Formula	Symmetry	Case	Method	Result
Sn4SO2Se3Te2	Pm	-	r2SCAN+rVV10	average distance from S to its 3 nearest neighbors 2.562 angstrom; average distance from O to its 3 nearest neighbors 2.193 angstrom
titanium molybdenum nitride TiMo3N4	P6_3/mmc, no. 194	O dopant on a N site (O(N)) (next to 6 Mo), sublattice concentration 1/16	r2SCAN	substitutional energy -1.3 eV
Pb8S5Se3	Pm, no. 6	neutral Pb vacancy defect (Vac(Pb)) (site 1 of 8), 32 atoms/cell	r2SCAN+rVV10	calculated largest energy gap near the Fermi level 0.700 eV; calculated gap between the highest occupied and lowest unoccupied levels 0.000 eV
scandium cobalt arsenide Sc2CoAs	Amm2, no. 38	Zn dopant on an As site (Zn(As)), sublattice concentration 1/6	PBEsol	substitutional energy 2.3 eV